Simulation summary

DFT-PBEsol run on Sr3Pd in Cmcm, neutral Pd vacancy, 24-atom cell, Pd-rich finished: E_f = 1.6 eV
SevenNet-l3i5 (machine-learned potential) run on Ni6Ti7 in R-3m, no. 166 finished: elastic stiffness constant C44 = 18.56 GPa, Hill-averaged Poisson ratio = 0.394, longitudinal sound speed in the polycrystalline material = 5.707 km/s, transverse wave speed cT in a polycrystalline solid = 2.387 km/s, Debye temperature derived from elastic moduli = 336.6 K
r2SCAN+rVV10 run on Ge3Si2C in P3m1, no. 156, neutral Ge-on-C antisite defect, 54-atom supercell finished: density of states within about 0.4 eV of the Fermi energy = 0.094 states/eV per atom
DFT-PBEsol run on Hf8Ni4AsP3 in Cm finished: density of states within about 0.4 eV of the Fermi energy = 0.650 states/eV per atom, mixing energy relative to Hf2NiP and Hf2NiAs in the P21/m structure = 2.264 meV per atom
DFT-PBEsol run on MnCr2V in I4/mmm, no. 139, (100) facet, film 4.0 angstroms in thickness finished: surface energy γ = 3.3 J m⁻²
hybrid DFT (HSE06) run on cubic antiperovskite SnBa3O (remark: doubtful: it includes the strain energy of another functional's geometry) finished: E_form = -1.5 eV atom⁻¹
DFT-PBEsol run on CaGa4O7 in C2/c, Re substituting for Ga (site 2 of 2), 1 in 8 finished: ΔE_sub = 5.0 eV
DFT (r2SCAN) run on MoP2 in Cmc2_1, no. 36, Ag replacing Mo, 8.33% Ag doping finished: density of states within about 0.4 eV of the Fermi energy = 0.210 states/eV per atom
DFT (r2SCAN) run on Zn2AuZr in F-43m, no. 216 finished: computed band gap = 0.0 eV
DFT-PBEsol run on SrAuP in P-6m2, (11-20) surface, 4.3 Å film finished: surface energy γ = 0.9 J m⁻²
hybrid DFT (HSE06) run on Al3InP2As2 in R3m, no. 160 finished: E_form = -0.6 eV atom⁻¹
rev-vdW-DF2 run on Hf2Ta2C3 in C2/m, (001) surface, 5.3 Å film finished: E_vac − EF = 4.1 eV
DFT-PBEsol run on Pd2Rh7Ni in C2, no. 5 finished: E_form = 0.1 eV atom⁻¹
DFT-PBEsol run on V4Rh in C2/m, (010) surface, 8.3 Å film finished: surface energy γ = 2.9 J m⁻²
optB88-vdW run on CoMnTiGe in F-43m, no. 216 (remark: doubtful: the gap is so narrow that the bands may be crossed or inverted) finished: computed band gap = 0.1 eV
DFT-PBEsol run on Cu4Pt2Co in Immm, no. 71, (010) facet, film 3.6 angstroms in thickness finished: density of states within about 0.2 eV of the Fermi energy = 0.994 states/eV per atom, spin polarisation near the Fermi level = -57.28 %, highest spin magnetic moment among all atomic sites = 1.998 μB
hybrid DFT (HSE06) run on AlGa2CuSr in I-4m2, no. 119 finished: density of states within about 0.4 eV of the Fermi energy = 0.304 states/eV per atom
DFT (r2SCAN) run on VHfS2Se2, neutral Se vacancy in a sheet, 36-atom supercell finished: density of states within about 0.4 eV of the Fermi energy = 0.211 states/eV per atom, spin polarisation near the Fermi level = 95.30 %, net spin magnetization integrated over the cell = 8 μB, highest spin magnetic moment among all atomic sites = 1.500 μB
PBEsol+SOC run on CuNi2Ru in P-6m2, no. 187 finished: density of states within about 0.2 eV of the Fermi energy = 1.050 states/eV per atom
MACE-MPA-0 (machine-learned potential) run on Ag2PdY3 in P4/mmm, no. 123 finished: V/N = 24 Å³/atom
DFT-PBEsol run on Pd2ZrSc3 in P4/mmm, no. 123, (101) facet, film 12.6 angstroms in thickness finished: surface energy γ = 1.7 J m⁻²
DFT-PBEsol run on Sc2SbTe in P6_3/mmc, no. 194 finished: density of states within about 0.2 eV of the Fermi energy = 0.553 states/eV per atom, G_VRH = 40.90 GPa, E_Hill = 103.1 GPa, elastic stiffness constant C11 = 109.2 GPa, elastic stiffness constant C12 = 45.61 GPa, elastic stiffness constant C13 = 55.40 GPa
hybrid DFT (HSE06) run on AlB2-type TiB2 in P6/mmm, Br substituting for B, 1 in 16 finished: density of states within about 0.4 eV of the Fermi energy = 0.299 states/eV per atom
DFT (r2SCAN) run on GaIrGe2 in Cmcm, no. 63 finished: V/N = 17 Å³/atom